Calculated properties

*Ni(CO)2 → *Ni(CO) + *CO on the Si-terminated (111) facet of NiSi2; optB88-vdW//rev-vdW-DF2 (remark: this method puts whole depositions too far uphill); reaction energy at infinite separation of the adsorbed species 0.51 eV
GaAs(110), with one OH on each top Ga and one H on each top As, etch step *Ga + *OH + HI(g) → *Ga-I + H2O(g) (HI turning OH into H2O), 1.35 nm² surface cell; ωB97M-V//r²SCAN+rVV10 (remark: not checked against measurements; the surface is metastable, as it has a lower form); overall reaction energy, separated reactants to separated products -1.08 eV; E(adsorbed products) − E(separated reactants) -1.59 eV; desorption energy of the volatile product 0.52 eV
loss of one H atom from adsorbed CH3NH2 to the Cu(111) surface, leaving CH2NH2* and H*; optB88-vdW//rev-vdW-DF2 (remark: not checked against measurements); reaction energy at infinite separation of the adsorbed species 0.99 eV
reaction of adsorbed Ti(NH3)I3 to give adsorbed Ti(NH2)(HI)I2 on a slab of TiN(100) terminated by N/Ti; rev-vdW-DF2 (remark: this method puts whole depositions too far uphill; a bond is so stretched that an adsorbate may be little more than its pieces); reaction energy at infinite separation of the adsorbed species 1.28 eV
reaction Mo((CH3)3CN)(N(CH3)2)2* → Mo(N(CH3)2)2* + (CH3)3CN* on Mo(110); RPBE//rev-vdW-DF2 (remark: this method puts whole depositions too far uphill); reaction energy at infinite separation of the adsorbed species -1.13 eV
Hf–NH bond cleavage in adsorbed Hf(NH), giving Hf* + NH*, on Hf/N-terminated HfN(100); RPBE//rev-vdW-DF2 (remark: this method puts whole depositions too far uphill; the program warned about an electronic state); reaction energy at infinite separation of the adsorbed species 1.91 eV
bare W(110), reaction MoOCl4 → MoOCl3* + Cl* at a full inhibitor layer of acetic acid (bound by AcOH → C2H3O2* + ½ H2; 7.4 per nm²), less one molecule per cell,, 1.48 nm² cell; optB88-vdW//r²SCAN+rVV10 (remark: not checked against measurements; a product has no bond to the surface, and might desorb; the inhibitors move aside, over an unknown barrier); reaction energy with the products still adsorbed, referenced to the separated reactants -1.62 eV
the reaction CH3CHC* → CH2CHC* + H* on Mo/N-terminated β-Mo2N(001); rev-vdW-DF2 (remark: not checked against measurements; the program warned about an electronic state); reaction energy at infinite separation of the adsorbed species -0.08 eV